DFT results

At the WC level, PdBaO3 (No. 12) shows an energy relative to the P63mc phase of 0.11 meV atom⁻¹.
According to DFT (PBEsol), ordered Cd0.5Zn0.5S (No. 156) has an energy relative to the P63mc phase of 1.07 meV atom⁻¹.
According to mBEEF, AuCaAs (No. 189) (remark: doubtful) has an energy relative to the P63mc phase of 113.4 meV atom⁻¹.
According to LDA+SOC, TiTaAlC (P-3m1) (remark: doubtful: it includes the strain energy of another functional's geometry) has an energy relative to the P63mc phase of 32.90 meV atom⁻¹.
At the PET-OMAD-S (machine-learned potential) level, carborundum (No. 187) shows an energy relative to the P63mc phase of 1297 meV atom⁻¹.
At the DFT (PBEsol) level, baria (No. 216) shows an energy relative to the P63mc phase of -12.35 meV atom⁻¹.